aqueous [Zn(C₂H₃N₃)₂(H₂O)₄]²⁺ ion, octahedral, singlet, ligand bound by 2 ring N, protonated at ring N ×2; ligand, in any protonation state: 1,2,4-triazole / B3LYP-D4/C-PCM with 12 explicit outer waters / mean zinc–ring nitrogen bond length: 2.148 Å / average Zn–OH₂ bond length: 2.147 Å / no. of H-bonds donated to outer H₂O: 7 / number of HOH···solute hydrogen bonds from the outer waters: 3
aqueous [Zn(C₅H₅N)(H₂O)₅]²⁺ ion, octahedral, singlet, ligand bound by 1 ring N; ligand, in any protonation state: pyridine / B3LYP-D4/C-PCM with 12 explicit outer waters / mean zinc–ring nitrogen bond length: 2.105 Å / average Zn–OH₂ bond length: 2.169 Å / no. of H-bonds donated to outer H₂O: 9 / number of HOH···solute hydrogen bonds from the outer waters: 4